Simulation summary

[r²SCAN] chalcopyrite AgInSe2 (I-42d), (110) facet, thickness t = 4.3 Å: surface energy = 0.31 J/m^2
[PET-OMAD-S (machine-learned potential)] Sc2CuS (Cmcm), (110) surface, 10.5 Å film: surface energy = 1.42 J/m^2
[HSE06] Ba2Ag2CoO2Se2 (I4/mmm), (100) surface, 6.0 Å film (remark: doubtful: it includes the strain energy of another functional's geometry): surface energy = 0.73 J/m^2
[r²SCAN] MgN2Zr (I41/amd), (101) facet, thickness t = 4.0 Å: surface energy = 1.49 J/m^2
[PBEsol] LaO4V (I41/a), (001) facet, thickness t = 11.9 Å: surface energy = 0.65 J/m^2
[HSE06] GeNi2Zn2 (P-3m1), (10-10) facet, thickness t = 13.6 Å (remark: doubtful: it includes the strain energy of another functional's geometry): surface energy = 1.56 J/m^2
[r²SCAN] RhW (Pmma), (100) facet, thickness t = 6.6 Å: surface energy = 2.74 J/m^2
[r²SCAN] Sc3Ir2Ni (P4/mmm), (101) surface, 6.0 Å film: surface energy = 2.05 J/m^2
[PBEsol] PdPtGe (I-4m2), (100) surface, 7.9 Å film: surface energy = 1.45 J/m^2
[r2SCAN+D3(BJ)-ATM+SOC] ordered Mg0.5Hg0.25Zn0.25S (I-42m), (100) facet, thickness t = 11.3 Å (remark: doubtful: it includes the strain energy of another functional's geometry): surface energy = 1.17 J/m^2
[HSE03] ordered In0.8Al0.2P0.8As0.2 (I-4m2), (100) facet, thickness t = 8.3 Å (remark: doubtful: it includes the strain energy of another functional's geometry): surface energy = 0.67 J/m^2
[r²SCAN] Ge2LaPd (Cmcm), (001) facet, thickness t = 4.4 Å: surface energy = 1.07 J/m^2
[PET-OMat-S (machine-learned potential)] Se2Zr (Pca21), (100) facet, thickness t = 10.0 Å: surface energy = 0.65 J/m^2
[r²SCAN] O3SiV (C2/c), (001) facet, thickness t = 9.9 Å (remark: not the ground state): surface energy = 1.36 J/m^2
[HSE06] Ag3Au3Mg2 (Immm), (100) facet, thickness t = 9.6 Å (remark: doubtful: it includes the strain energy of another functional's geometry): surface energy = 0.78 J/m^2
[PBEsol+D3(BJ)] rock-salt BrK, (001) facet, thickness t = 13.1 Å: surface energy = 0.30 J/m^2
[AM05] Cu2Ge3Sr3 (Cmcm), (010) facet, thickness t = 11.4 Å (remark: doubtful: it includes the strain energy of another functional's geometry): surface energy = 0.83 J/m^2
[LDA] ordered Cd0.2Hg0.6Zn0.2Se (Imm2), (100) facet, thickness t = 8.5 Å (remark: doubtful: it includes the strain energy of another functional's geometry): surface energy = 0.35 J/m^2
[PBEsol] As2LaPd7 (I4/mmm), (100) facet, thickness t = 4.1 Å: surface energy = 1.25 J/m^2
[HSE06] BaCF (C2/m), (010) facet, thickness t = 4.3 Å: surface energy = 0.45 J/m^2
[HSE06] N2OZr2 (I4/mmm), (100) facet, thickness t = 6.0 Å: surface energy = 1.14 J/m^2
[MACE-MPA-0 (machine-learned potential)] HfTa2Nb2C5 (C2/m), (100) surface, 10.6 Å film: surface energy = 2.33 J/m^2
[MACE-MPA-0 (machine-learned potential)] FeGe2MnY (I-4m2), (100) facet, thickness t = 3.9 Å: surface energy = 1.48 J/m^2
[PBEsol+SOC] BCU (Cmcm), (100) facet, thickness t = 5.4 Å (remark: doubtful: it includes the strain energy of another functional's geometry): surface energy = 2.99 J/m^2
[mBEEF] InSn2Zr (P4/mmm), (110) facet, thickness t = 10.9 Å (remark: doubtful: it includes the strain energy of another functional's geometry): surface energy = 0.65 J/m^2
[SCAN+rVV10] ordered Ga0.4Al0.6P0.2As0.8 (R3m), (11-20) facet, thickness t = 6.0 Å (remark: doubtful: it includes the strain energy of another functional's geometry): surface energy = 0.98 J/m^2
[rev-vdW-DF2] Au6AgSn8 (R-3), (11-20) surface, 8.1 Å film (remark: doubtful: it includes the strain energy of another functional's geometry): surface energy = 0.62 J/m^2
[HSE06] Ca2CdSb2 (Pnma), (001) facet, thickness t = 8.7 Å: surface energy = 0.58 J/m^2
[LDA+U] LiNbO3-type MgTiO3 (R3c), (11-20) surface, 7.6 Å film: surface energy = 1.85 J/m^2
[HSE06] Hf3PdRu2 (P4/mmm), (101) facet, thickness t = 12.1 Å (remark: doubtful: it includes the strain energy of another functional's geometry): surface energy = 2.34 J/m^2
[HSE06] Cu3Ni2Pt (P3m1), (11-20) facet, thickness t = 5.2 Å (remark: doubtful: it includes the strain energy of another functional's geometry): surface energy = 1.58 J/m^2
[PET-OMAD-S (machine-learned potential)] GaRhSr (P4/nmm), (101) facet, thickness t = 11.2 Å: surface energy = 0.85 J/m^2